Sc2O3(100) (Ia-3)/SnO2(100) (P42/mnm) interface; r²SCAN+rVV10 with HSE06 band edges; band offset VBM(Sc2O3) − VBM(SnO2) 0.924 eV; band offset CBM(Sc2O3) − CBM(SnO2) 3.76 eV